At the vdW-DF3-opt1 level, VPd$_{2}$Cu (#123) shows an E$_{f}$ of -0.2 eV atom⁻¹. According to PBEsol, Ga$_{2}$AlTe$_{4}$ (#121) has an E$_{f}$ of -0.2 eV atom⁻¹.